Simulation summary

formula  symmetry  system  method  remark  result
Pt7Ni  Fm-3m  -1% biaxial strain in the (001) plane  LDA  doubtful  net spin moment 0.18 μB per atom
CdMgZnSSe2  Cc  -1.5% uniaxial strain along [010]  PBEsol  without LO-TO splitting  highest phonon wavenumber at q = 0 (without LO–TO splitting) 342 cm⁻¹
CdZnIn4O8  R3m  +0.8% biaxial strain in the (0001) plane  PBEsol  -  min. optical phonon freq. at Γ (imag. as negative) 75.22 cm⁻¹
TaF₄  #139  -  LDA  -  N(E) within ~0.4 eV of EF 0.515 states/eV per atom; maximum zone-centre vibrational frequency of the computational cell 656.7 cm⁻¹
B₃As₂Sb  #119  ε_biax = -1% in the (001) plane  r2SCAN  -  lattice parameter a 3.460 Å; lattice constant c 14.95 Å; calculated density 5.642 g cm⁻³; average nearest-neighbor distance 2.110 Å; minimum distance from As to its nearest neighbors 2.086 Å; longest As–neighbour distance in the first coordination sphere 2.097 Å
AuBiIn  #216  -  HSE06  -  cell volume per atom 26.6 Å3/atom
La₂Zn₃NiAl₂  #156  -  r2SCAN  -  ΔEf -0.42 eV per atom
Al₄GeHfO₁₀  #38  at 5 GPa  HSE06  -  calculated minimum direct band gap 6.110 eV
LaCuSnS₃  #11  ε_biax = +1% in the (001) plane  r2SCAN  doubtful: it relaxed to a cell whose proportions differ from the given one's by over 8%  static k value 17.7
ordered W₁.₅Mo₀.₅Rh  #42  -  PBEsol  -  ΔEf 0.15 eV per atom
Y₂MoNbSi₂  #115  -  optB88-vdW  doubtful  ΔEf -0.60 eV per atom
ordered NaBeAs₀.₇₅P₀.₂₅  #44  -  PBEsol  -  bulk modulus B 48 GPa
SrLa₂Se₂F₄  #139  -  r2SCAN  -  calculated minimum direct band gap 1.873 eV
MoRu₂Si  #123  -  PBEsol  -  ΔEf -0.40 eV per atom
LiInSSe  #24  -3% axial strain in the [100] direction  r2SCAN  -  static k value 8.1
ScCoC₂  #38  -  HSE06  -  calculated energy gap 0.00 eV
ZnHfN₂  #156  at 20 GPa  B1WC  -  calculated energy gap 3.38 eV
CsAgS  #129  -  PBEsol  -  ΔEf -0.64 eV per atom
ordered Mg₀.₅Zn₀.₅Te  #115  +1.2% axial strain in the [001] direction  r2SCAN  -  lattice parameter a 4.412 Å; lattice constant c 6.413 Å; calculated density 4.589 g cm⁻³; average nearest-neighbor distance 2.700 Å; minimum distance from Te to its nearest neighbors 2.673 Å; longest Te–neighbour distance in the first coordination sphere 2.783 Å
Mg7Ga  Fm-3m  -  PBEsol  -  ΔEf -0.02 eV per atom
ordered MnS₀.₇₅Te₀.₂₅  #8  with the lattice vectors of Cd₄S₃Te  HSE06  -  maximum site-projected spin moment 4.691 μ_B
CsKPdGe₂  #187  +2% biaxial (101̄0) strain at constant perpendicular cell length  HSE06  without LO-TO splitting  highest phonon wavenumber at q = 0 (without LO–TO splitting) 371 cm⁻¹
Ba₂Cu₃O₅  #65  -  PBEsol  -  polycrystalline shear wave velocity 2.756 km/s; θD from elastic constants 375.0 K
Zr₃Pd₄P₄  #121  -  PBEsol  -  ΔEf -0.89 eV per atom